Calculated properties

DFT-r2SCAN run on ordered Zr0.5Ti0.5PtSi (Pmc21, No. 26), copper substituting for platinum (next to 2 Pt, 4 Si, 4 Ti and 2 Zr), 1 in every 8 substituted finished: substitutional energy = 1.65 eV
DFT-r2SCAN run on Nb4Ru5Zn (P4/mmm), neutral Zn vacancy, 40-atom cell finished: density of states within about 0.4 eV of the Fermi energy = 0.913 states/eV per atom
r2SCAN+D3(BJ)-ATM run on AuCuAgIn4 (P1) finished: calculated band gap = 0.00 eV
GFN1-xTB (tight binding) run on ordered Ag8Si0.5Ge0.5 (C2/m, No. 12) finished: Voigt–Reuss–Hill shear modulus = 16.71 GPa, E_VRH = 47.78 GPa, frequency of the highest optical mode at Γ in the computed cell = 174.0 cm⁻¹, excess enthalpy over a mechanical mixture of I4/mmm Ag8Ge and I4/mmm Ag8Si = -2.969 meV atom⁻¹, isotropic Poisson ratio (VRH) = 0.430, polycrystalline P-wave velocity = 3.853 km s⁻¹
HSE06+D3 run on BrPoSc (Pmmn, No. 59), 2D form, 2 monolayers finished: calculated E_g (direct) = 1.097 eV
DFT-HSE06 run on Y2MnGa3 (P63/mmc), (10-10) surface, 4.8 Å film (remark: doubtful) finished: density of states within about 0.2 eV of the Fermi energy = 0.350 states/eV per atom
DFT-r2SCAN run on GeCr2VS6 (R3) (remark: doubtful: it includes the strain energy of another functional's geometry) finished: formation energy per atom = -0.83 eV per atom
DFT (LDA) run on ordered Y3Sc0.5In0.5N4 (P2/m, No. 10), neutral yttrium vacancy (site 4 of 4), 32-atom simulation cell, with respect to the elemental phases (remark: doubtful: it includes the strain energy of another functional's geometry) finished: energy of formation = 9.90 eV
r2SCAN+SOC run on AlCuMg3PdY3 (P3, No. 143) finished: density of states within about 0.4 eV of the Fermi energy = 0.689 states/eV per atom
MS0 run on TiZn3 (P63/mmc), (0001) surface, 4.3 Å film finished: density of states within about 0.2 eV of the Fermi energy = 0.736 states/eV per atom
DFT (LDA) run on Al6PAsSb4 (P1), neutral P interstitial, 48-atom cell, from the pure elements (remark: doubtful: it includes the strain energy of another functional's geometry) finished: energy of formation = 1.65 eV
DFT-PBEsol run on Ge2Ir2U (P4/nmm, No. 129), (100) surface plane, 6.2 Å thick film (remark: not the ground state) finished: magnetic moment = 0.36 μB per atom